Calculated properties

With rVV10, we obtain for C9H9ClN2O2 (P-1) (+0.8% biaxial strain in the (001) plane) (remark: doubtful) an electron effective mass of 2.76 m_e.
Calculations on alpha-TeVO4 with HSEsol yield a magnetic moment of 0.17 μB/atom.
Calculations on Ti6Sc2N (P-3m1, no. 164) with r2SCAN yield a volume of 17.2 Å³/atom.
Calculations on Mg2Sb2O7 (C2/m, no. 12) with PBEsol yield a density of 4.434 g/cm³, a mean distance to the nearest neighbour of 1.926 Å, a lattice constant a of 6.441 Å, a lattice constant b of 9.163 Å, a lattice constant c of 5.206 Å and a β of the conventional cell of 99.80 °.